DFT results

r²SCAN gives a Ga atom (with a share of the trapped electrons; neighbours O at 1.87, 1.89 and 1.94 Å; nearest metal Ga at 2.40 Å; 1.61 Å from the defect) at an O vacancy (charge 0; the missing O was bonded to 2 Ga and 1 Zn; nearest metals Ga at 1.6 Å, Ga at 1.7 Å, Zn at 2.6 Å, Ga at 3.0 Å and Ga at 3.3 Å) in amorphous Ga-Zn oxide (Ga:Zn = 5:1) (remark: a learned potential made the glass) a sphere-projected s population difference for the same atom (defective minus defect-free) of 0.10.
r2SCAN+rVV10 predicts that Cr single atom on defective free-standing 1H-MoSe2 monolayer with a seven-atom vacancy (1 Mo + its 6 Se neighbours) (saddle-point geometry for through-sheet diffusion) has a closest Cr–Se distance of 2.91 Å.
HSE06 predicts that Tc on Si's site in β-Si3N4 in P63/m (charge -2, spin 1/2, about C1 symmetry, nucleus: Si with 4 N at 1.64 to 1.77 Å, 3.03 Å from the atom with the most spin) has a local spin population from Voronoi analysis of 0.017 electrons, a s contribution to the site's PAW-sphere spin magnetisation of 0.001 electrons, a p-orbital spin population in the atom's PAW sphere of 0.003 electrons and a N_d↑ − N_d↓ in the atom's PAW sphere of 0.005 electrons.
B3LYP-D4/C-PCM predicts that the third transition state in the aqueous cleavage of the Ge-Ge bond of GeH(OH)2-GeH3 (a cluster model of germanium) by OH⁻ with N(CH3)4⁺ (3 further explicit waters, etchant at 1 mol/L, its parts already together, associative path; at this point: H transfer) has a distance between the central Ge and the leaving Ge of 4.231 Å and a magnitude of the imaginary wavenumber of 1387 cm⁻¹.
r2SCAN on HSE06 geometries gives C at the O position paired with Ti at the Hf position in HZO in Pc, monoclinic (polar orthorhombic phase, Hf and Zr in alternate (001) planes, charge -1, spin 1/2, on the O site with 2 Hf and 1 Zr at a mean 2.11 Å, about C1 symmetry, nucleus: O with 2 Zr at 2.03 to 2.15 Å and 1 Hf at 2.11 Å, 2.93 Å from the atom with the most spin) (remark: this charge is never the stable one) an oxygen-17 quadrupole coupling constant (QCC) of 1.51 MHz and a local spin population from Voronoi analysis of 0.017 electrons.
HISS predicts that an O vacancy near the interface of an amorphous Al2O3 layer on a MoS2 monolayer (interface 2, depth 5.3 Å into a-Al2O3, 3 aluminum neighbors) (remark: one site in one model; one charge is only metastable; the same calculation in HSE06 missed its lab check) has a Fermi level at the +1/0 charge-state crossover, relative to the monolayer MoS2 VBM of 2.40 eV.
detailed balance with unit sticking on RPBE//rev-vdW-DF2 predicts that the SiCl3F adsorbate on the Si/Ti-terminated Ti5Si3(0001) facet (remark: the same calculation in rev-vdW-DF2 missed its lab check on binding energies; the program warned about an electronic state) has a log10(k_d/s⁻¹) for desorption at 200 °C of 6.4, a log10(k_d/s⁻¹) for desorption at 300 °C of 8.1 and a log10(k_d/s⁻¹) for desorption at 400 °C of 9.3.
HSE06 on r2SCAN geometries gives orthorhombic Pmc2₁ MgZnO2 with Ta at 1.3×10²¹ cm⁻³ on 6.25% of Zn sites (ordered alloy, charge-neutral dopants repeated periodically, cell at the pristine-host r2SCAN lattice, dopant site symmetry m (Cs), spin-orbit omitted) (remark: not checked against measurements; another form is close in energy, and other methods may prefer it; its carriers are neither clearly free nor bound; the conduction band edge is ill-defined) an energy of the lowest split conduction-band-edge level in the doped crystal relative to the undoped edge of -1.120 eV, a CB-edge spectral weight in the lowest split level of 46 %, an E(2nd-lowest split CBM level, doped) − E_CBM(undoped) of 0.529 eV and a spectral weight of the second-lowest CBM-derived level of 48 %.
r²SCAN predicts that vacancy-mediated Be diffusion in ditantalum nitride in P-31m, trigonal (substitutional on the Ta site, paired with V_Ta) (remark: not checked against measurements; activation energies built on it missed their lab check) has a barrier to migration parallel to the (001) plane of 3.24 eV, an upper bound on the 3D migration barrier of 3.60 eV and a highest saddle-point energy for solute jumps, relative to the most stable solute–vacancy pair of 3.24 eV.
r2SCAN+rVV10 predicts that antipolar orthorhombic (Pbca) HfO2 with Sc on 12.5% of the cation sites and compensating vacancies on 3.12% of the O sites (clamped to the polar phase's (111) plane at 0% biaxial strain, in its own lowest orientation, one quasi-random Hf28Sc4O62 cell) (remark: not checked against measurements) has an energy relative to the polar orthorhombic Pca2_1 film of -9.8 meV per formula unit.
PBEsol on HSE06 geometries predicts that interstitial W in α-gallium nitride (charge +1, spin 1/2, about Cs symmetry, nucleus: Ga with 4 N at 1.93 to 1.95 Å, 4.96 Å from the atom with the most spin, mean of 2 alike) (remark: the isotropic part lacks core polarization) has an isotropic hyperfine parameter a(⁶⁹Ga) of 13.1 MHz and a b(⁶⁹Ga) (axial hf term, A∥ = a + 2b) of 0.98 MHz.
r²SCAN gives nickel segregated at the Cu(111)∥Ti(0001) coincidence interface (one solute per 0.66 nm² of interface, lattice-matched at 4:3 surface cells with a 30° twist, mismatch strain of -0.6% and -0.6% taken up by Ti) (remark: not checked against measurements; an idealized interface, with no sites tried inside the Ti; the conductor would break within itself first) an E_seg,FS (solute, bulk Cu substitutional site to Cu fracture surface, negative if bound) of 0.03 eV.
r2SCAN+rVV10 predicts that interstitial Ni in zinc-blende indium arsenide in F-43m, cubic has a Ni–As nearest-neighbour bond length for charge +1 of 2.37 Å.
LAK on r2SCAN geometries gives an O atom (bonded to 4 In; 3.97 Å from the defect) at an O vacancy holding two H (charge 0; as two H on metals; the missing O was bonded to 4 In; nearest metals In at 2.2 Å, In at 2.2 Å, In at 2.3 Å, In at 2.4 Å and Ga at 3.7 Å) in non-crystalline In-Ga oxide of metal composition In:Ga = 2:1 (remark: such values missed their lab check; a learned potential made the glass; the sign means little, as η is near 1) an electric quadrupole coupling constant C_Q of the O-17 nucleus of -2.91 MHz.
one-shot HSE06 on r2SCAN+rVV10 orbitals and geometries gives a free-standing (101) film of 6 cation layers cut from tetragonal (P42/nmc) ZrO2 (indexed on a 3.6 × 3.6 × 5.2 Å cell, 1×2 cell, bare, doped with 2 Al for Zr and 1 O vacancy per 91 Å² cell, dopants in the second cation layer) (remark: the same calculation in r2SCAN+rVV10 missed its lab check; includes a move of the O vacancy to the surface) an Al segregation energy ΔE_seg (mid-film reference, negative when energetically preferred) of -0.518 eV per Al.
LAK on r2SCAN geometries gives an O atom (neighbours Ga at 1.97 Å (which has 5 O), In at 2.24 Å (4 O), In at 2.24 Å (6 O), In at 2.28 Å (5 O); 2.61 Å from the defect) at an O vacancy (charge 0; the missing O was bonded to 3 In and 1 Ga; nearest metals In at 1.7 Å, In at 2.0 Å, Ga at 2.4 Å, In at 2.7 Å and In at 3.6 Å) in non-crystalline In-Ga oxide of metal composition In:Ga = 3:1 (remark: such values missed their lab check; a learned potential made the glass) an electric quadrupole coupling constant C_Q of the O-17 nucleus of -1.32 MHz and an asymmetry parameter η of the electric field gradient tensor of 0.84.
r²SCAN predicts that a P-on-In antisite defect paired with a P-on-In antisite defect in zinc-blende indium phosphide in F-43m, cubic (charge +2, Cs symmetry, local vibrational mode: the 6th highest of 12 found about its light atoms, mostly of atoms other than the defect's P and P, in a phonon gap) (remark: its lab check passed, but had no case like this; the defect has a further local mode, which wasn't calculated; further local modes may be missing; may depend on the cell's size and k-points) has a harm. freq. of 269 cm⁻¹.
PBEsol on rescaled r2SCAN geometries predicts that an extra N atom in amorphous Ru70Ta30 (in one cell, at the highest saddle of the easiest endless path, with nearby atoms Ru 1.94, Ru 2.00, Ru 2.00, Ta 2.27, Ta 2.46, Ta 2.60 Å away, without zero-point energy) (remark: not checked against measurements; for H in metallic glasses such barriers are mostly above the measured ones; a learned potential made the glass) has a per-atom permeation barrier relative to gaseous N2 of 0.32 eV and an E_a,diff of 1.64 eV.
r²SCAN predicts that an In atom (neighbours O at 2.04, 2.09, 2.12 and 2.12 Å; nearest metal In at 3.10 Å; 3.42 Å from the defect) at interstitial H (charge +1; as a hydroxyl; nearest metals In at 2.6 Å, In at 2.6 Å, In at 2.6 Å, In at 2.7 Å and In at 2.8 Å) in amorphous In2O3 (remark: such values missed their lab check, which had only other elements; a learned potential made the glass) has a ¹¹⁵In C_Q of 219 MHz and an asymmetry parameter η of the electric field gradient tensor of 0.23.
HSE06 ΔSCF gives an added O atom (bonded to 1 Ga at 1.88 Å and 2 In at 2.15 to 2.16 Å; 6.4 Å into the amorphous InGaZnO4 from the interface) at interstitial O (charge -2; 6.4 Å into the amorphous InGaZnO4 from the interface) in a stack of amorphous Al2O3 on an amorphous InGaZnO4 substrate (remark: atoms' shifts narrowly missed their lab check; one small model of the interface; includes a wider rearrangement of the stack) an O 1s core-level shift with respect to the mean binding energy in the interior of a-InGaZnO4 without the defect of -1.33 eV.
TASK gives the V_N + 2F defect close to the Al2O3/Al0.25Ga0.75N(0001) interface (at a depth of 1.5 Å in Al0.25Ga0.75N, measured from interface 1 between its Ga face (0001) and Al2O3) (remark: one site in one model; a metastable level in HSE06; includes a wider rearrangement of the stack; the same calculation in HSE06 missed its lab check) an E_t − E_v (+1/0), Al0.25Ga0.75N of 3.09 eV and an E_t − E_v (0/-1), Al0.25Ga0.75N of 2.26 eV.
r2SCAN ΔSCF gives an O atom (of a hydroxyl; neighbours Ga at 1.96 Å (which has 5 O), In at 2.18 Å (6 O), Zn at 2.33 Å (5 O); H at 0.974 Å; 0.97 Å from the defect) at interstitial H (charge -1; as a hydroxyl; nearest metals Zn at 2.4 Å, Zn at 2.4 Å, Zn at 2.4 Å, Ga at 2.6 Å and In at 2.7 Å) in amorphous In-Ga-Zn oxide (In:Ga:Zn = 5:1:6) (remark: a learned potential made the glass; it may ionize in a larger cell; metals trap two of the electrons, and in HSE06 such forms are almost never as stable as charge +1; includes a lasting rearrangement of the glass; without the cell's charged background, about 0.2 eV higher per unit of positive charge) an O 1s binding energy relative to the average for oxygen in the defect-free film of 1.77 eV.
r2SCAN+rVV10 predicts that an unsupported 6-cation-layer slab model of the rutile (P42/mnm) TiO2 (110) surface (2×1, no adsorbates, 2 Dy_Ti + 1 V_O / 38 Å², dopants mid-film) (remark: not checked against measurements) has an average effective coordination number of Dy of 6.7, an avg. bond length (Dy) of 2.301 Å, an average Bader charge of Dy of 2.12 e, a minimum distance between dysprosium atoms of 4.04 Å, a d_min(Dy–V_O) of 1.39 Å and a mean change in the vectors of bonds distant from the dopant sites of 0.02 Å.
HSE06 predicts that N on a lattice site paired with interstitial O in diamond-cubic germanium in Fd-3m, cubic (at the measured lattice, charge 0, spin 1/2, about C1 symmetry, nucleus: Ge with 4 Ge at 2.45 Å, 4.03 Å from the atom with the most spin, the lower in isotropic coupling's size of 2 such) has a local spin population from Voronoi analysis of 0.037 electrons, a s contribution to the site's PAW-sphere spin magnetisation of 0.004 electrons, a p-orbital spin population in the atom's PAW sphere of 0.018 electrons and a N_d↑ − N_d↓ in the atom's PAW sphere of 0.001 electrons.
harmonic transition-state theory on RPBE//rev-vdW-DF2 predicts that the reaction TiCpCl3* → TiCl3* + (Cp)* on Al-terminated γ-TiAl(110) precovered with 19.0 Ti per nm² (1.37 nm² cell) (remark: the barrier may be far too high, as the path may not begin at the reactant's lowest pose; the surface itself rearranges; the layer rearranges into a lower form than its reference; the path may rise further; only an estimate, as no saddle converged; may be too fast, as any rise to the separated fragments isn't counted) has a log₁₀ of the surface reaction probability per collision from the gas phase at 300 °C of 0.0.
r²SCAN gives Sr at the Zr position paired with Ta at the Zr position in monoclinic zirconia (lowest-energy structure taken separately for each charge) (remark: not checked against measurements) a relaxation volume in charge state -2 with the Fermi level at the valence band maximum of 11.2 Å3 and a relaxation volume of the defect with charge -2, electron chemical potential at the CBM of 11.0 Å3.
r2SCAN+rVV10//rev-vdW-DF2 predicts that the dissociation of adsorbed CH3OH into adsorbed CH2OH and H on PF3-precovered Mo(110) (3.6 PF3 per nm²) (supercell area of 1.12 nm²) (remark: not checked against measurements) has a Δ_rE for separately adsorbed species of -0.46 eV.
r2SCAN+rVV10 gives non-polar orthorhombic (Pbcn) Hf0.5Zr0.5O2 with Y on 3.12% of the cation sites and F on 1.56% of the anion sites (stress-free, one quasi-random Zr16Hf15YO63F cell) an effective coordination number (ECN) of O of 2.9, an average bond length l_av of O of 2.090 Å, an effective coordination number (ECN) of F of 3.0 and an average bond length l_av of F of 2.211 Å.
HSE06 on r2SCAN geometries predicts that an O atom (neighbours Zn at 2.05 Å (which has 5 O), In at 2.14 Å (5 O), In at 2.17 Å (6 O), In at 2.17 Å (5 O); 3.39 Å from the defect) at an O vacancy (charge +2; the missing O was bonded to 3 In and 1 Zn; nearest metals Zn at 1.3 Å, In at 2.3 Å, In at 2.4 Å, In at 2.9 Å and Zn at 3.2 Å) in non-crystalline In-Zn oxide of metal composition In:Zn = 5:1 (remark: such values missed their lab check; a learned potential made the glass; includes a lasting rearrangement of the glass) has an electric quadrupole coupling constant C_Q of the O-17 nucleus of 2.81 MHz and an asymmetry parameter η of the electric field gradient tensor of 0.63.
RPBE ΔSCF on r2SCAN+rVV10 geometries gives a C atom (bonded to O and Co, and to Ir of the surface; one of 3 alike) of intact adsorbed Co(CO)3(NO) on bare Ir(111) (coverage 0.98 per nm²) (remark: its lab check passed, but had no case like this; at best metastable, as a reacted form is lower) a C 1s core-level binding energy (CLBE, Fermi-level reference, aligned to one measured peak) of 285.82 eV.
r2SCAN ΔSCF predicts that Hf at the La position paired with Hf at the La position in A-type lanthanum oxide (charge 0, on the O site with 4 La at 2.37 to 2.45 Å, atom: Hf with 6 O at 2.10 to 2.16 Å, part of the defect) (remark: such values missed their lab check, which had only other elements; the frozen core may make Hf's shifts 10 to 20% too large) has a Hf 4f core-level binding energy shift relative to substitutional Hf on the La site in charge state +1 of -0.47 eV, an initial-state term of ΔE_B(Hf 4f) (reference: Hf on the La site, defect charge +1) of -0.19 eV and a final-state component of the Hf 4f CLS (vs. Hf_La with q = +1) of -0.28 eV.
DD-PBE0 on HSE06 geometries gives In on Hf's site next to Zr on Hf's site in monoclinic HfO2 in P21/c (charge 0, spin 1/2, about C1 symmetry) a N↑ − N↓ summed over all Hf atoms of -0.03 electrons, a N↑ − N↓ summed over all In atoms of 0.00 electrons, a N↑ − N↓ summed over all O atoms of 1.03 electrons and a N↑ − N↓ summed over all Zr atoms of 0.00 electrons.